PBEsol predicts that Mo$_{36}$Si$_{54}$O$_{10}$ in amorphous form (melt-quenched) (remark: its elements have begun to separate, so it may depend on the cell's size; a learned potential made the glass) has a density of 5.96 g/cm³.

LDA on r2SCAN+rVV10 geometries predicts that a free-standing (0001) film of 7 cation layers cut from wurtzite (P63mc) ZnO (2×2 cell, with 2 × (OH⁻ added on the positive face and H⁺ added on the negative face), doped with 1 Ca for Zn per 36 Å² cell, dopants in the outermost cation layer at the polarization's negative face) (remark: the same calculation in r2SCAN+rVV10 missed its lab check) has a segregation energy from the film's middle (negative if favorable) of -0.163 eV per Ca.

DD-r2SCAN predicts that Os$_{\mathrm{Ti}}$ in tetragonal SrTiO$_{3}$ (net spin 1 μB at charge -1 and 0 μB at charge -2) (remark: depends on the cell's size; may include a distortion of the host itself; such values missed their lab check) has a relaxation energy (charge -1, from the geometry of charge -2) of 0.54 eV, a Huang Rhys factor (charge -1, from the geometry of charge -2) of 12, an effective phonon energy (charge -1, along the -1/-2 configuration coordinate) of 27 meV, a relaxation energy (charge -2, from the geometry of charge -1) of 0.55 eV, a Huang Rhys factor (charge -2, from the geometry of charge -1) of 12 and an effective phonon energy (charge -2, along the -1/-2 configuration coordinate) of 26 meV.

rev-vdW-DF2//r2SCAN+rVV10 gives the etch step (*O)2SiF2 + HCl(g) + NH3(g) → (*O)SiClF2 + *OH + NH3(g) (HCl breaking the Si-O back bond, with NH3 as the proton's relay; once the site has reacted with 1 HF) on SiO$_{2}$ (amorphous, OH surface density 4.1/nm²) (at the Si that starts bonded to F at 1.57, F at 1.58, O at 1.60 and O at 1.61 Å, whose 1.61 Å bond breaks, 1.45 nm² cell) (remark: r2SCAN+rVV10 missed its lab check on barriers; a higher saddle may lie on the way; one patch of a glass that a learned potential made; one site of one small amorphous model; the saddle covers only a later part of the step; the surface is metastable, as it has a lower form) a transition-state energy (relative to the separated reactants) of -0.68 eV.

RPBE predicts that F at the coincidence interface of Cu(111) with Ta-terminated rock-salt TaN(111) (one solute atom per 0.72 nm², matched at 13:9 surface cells, rotated by 13.9°, TaN strained by -2.3% and -2.3%) (remark: not checked against measurements; an idealized interface, with no sites tried inside the TaN; the partner has distorted) has a segregation energy from a substitutional site in bulk Cu (negative if bound) (most stable site) of -1.47 eV.

ωB97M-V//r2SCAN+rVV10 gives the reaction Mg* + 2 F* + HCl(g) → Mg vacancy + MgFCl(g) + HF(g) at a top Mg atom (originally bonded to 3 O and 3 F) on fluorinated MgO(111), with 13.1 F per nm² (1.22 nm² cell) (remark: r2SCAN+rVV10 missed its lab check on which materials etch) an overall reaction energy per atom removed of 6.75 eV.

HSE06 predicts that interstitial Ti inside the layer in free-standing monolayer TiS3 (remark: depends on the cell's size; the same atoms are lower as another defect; not checked against measurements) has a binding energy of the free neutral atom to the sheet (positive if bound) of 4.45 eV.

LC-ωPBE-D3(BJ)/SMD//B3LYP-D4 with no outer waters gives the aqueous equilibrium [Pt(C3H4N2)(H2O)3]²⁺ + C3H4N2 ⇌ [Pt(C3H4N2)2(H2O)2]²⁺ + H2O (ligand, in any protonation state: imidazole) (remark: the same calculation in ωB97M-V/SMD missed its lab check; the method's mean absolute error on like measurements is 10.4 log units) a log10 of the binding constant at 25 °C of 16.7.

r2SCAN+rVV10 gives the Nb_3 cluster on Mo(110) with a 1/2 ML (2×1) O overlayer in threefold hollows (lowest form found, including any reaction with the surface) (remark: it reacts with the surface, and a lower structure may well be missing) a shortest Nb-Nb distance within the cluster of 2.98 Å, a shortest distance to a surface O atom of 1.89 Å, a net Bader charge on the cluster of 4.29 e, a net Hirshfeld spin moment on the cluster of 0.0 μB and an adhesion energy against the free cluster frozen in this shape (positive if bound) of 17.50 eV.

ωB97X-D3(BJ) gives the gas-phase protolysis Pt(MeCp)(CH3)F2 + HF → Pt(MeCp)F3 + CH4 a reaction entropy at 298 K and 1 bar of -2.2 J/(mol K) and a zero-point contribution to the reaction enthalpy of 1.4 kJ/mol.

LAK on r2SCAN geometries gives an O atom (bonded to 2 In and 2 Zn; 3.18 Å from the defect) at an O vacancy holding one H (charge -1; as H on metal; the missing O was bonded to 1 In, 1 Ga and 2 Zn; nearest metals Ga at 1.7 Å, Zn at 1.9 Å, Zn at 1.9 Å, In at 2.6 Å and Ga at 3.2 Å) in a-InGaZnO (In:Ga:Zn = 4:2:3) (remark: such values missed their lab check; a learned potential made the glass; metals trap two of the electrons, and in HSE06 such forms are almost never as stable as charge +1) a quadrupole coupling C_Q of ¹⁷O of 2.33 MHz.

rev-vdW-DF2 gives HI adsorbed on Al/Rh-terminated RhAl(110) precovered with 4.9 I per nm² (1.01 nm² cell) (remark: this method missed its lab check on clean surfaces; an adsorbed state may be short-lived) an adsorption energy (negative if bound) of -0.30 eV.

r2SCAN ΔSCF on r2SCAN+rVV10 geometries predicts that an O atom (bonded to C, and to Zr of the surface; O-C 1.29 Å, O-surface Zr 2.16 Å) of intact adsorbed CoCp(CO)2 on bare m-ZrO$_{2}$(-111) surface (coverage 0.75 per nm²) (remark: its lab check passed, but had no case like this; less sure, as electrons probably drifted into a level that the hole pulls down) has a core-level O 1s binding energy (from the vacuum level of the adsorbate-free surface, calibrated to one measured line) of 536.03 eV, a core-level O 1s binding-energy shift (relative to the substrate's own line) of 0.88 eV and a final-state (screening) part of the O 1s shift (relative to the substrate's own line) of 0.62 eV.

rev-vdW-DF2 predicts that SiH$_{2}$Cl$_{2}$ adsorbed on a silicon-terminated C54 TiSi$_{2}$(111) surface already carrying 1.7 C$_{6}$H$_{6}$ per square nanometer (1.82 nm² cell) (remark: this method missed its lab check on clean surfaces; it may split as it lands) has an adsorption energy (negative if bound) of -0.71 eV.

HSE06 gives As on the Ga site near the interface of Al$_{2}$O$_{3}$ on As-terminated GaAs(001) (2.5 Å into the GaAs from interface 2, the lower As-terminated (001) face of GaAs against Al2O3, at a site bonded to 4 As) (remark: one site in one model; shallow levels aren't counted) a stable charge with the Fermi level at the VBM of GaAs of 2 e and a stable charge with the Fermi level at the CBM of GaAs of 0.00 e.

r2SCAN+rVV10//rev-vdW-DF2 predicts that the reaction Ti(N(CH3)2)2Cl2* → Ti(N(CH3)2)2Cl* + Cl* on Al-terminated γ-TiAl(110) precovered with 3.7 CH3CH(CH2)CH3 per nm² (1.37 nm² cell) (remark: the same calculation in rev-vdW-DF2 missed its lab check on clean surfaces' barriers; the surface itself rearranges; the energy of spin polarization is rev-vdW-DF2's; the layer rearranges into a higher form than its reference, and a lower one may exist; may include a further rebuilding of the surface; getting through the layer probably has a higher barrier; the slab's lower magnetic state isn't used; it binds differently on the clean surface) has an energy of the transition state less that on the clean surface, both relative to the gas of 3.05 eV.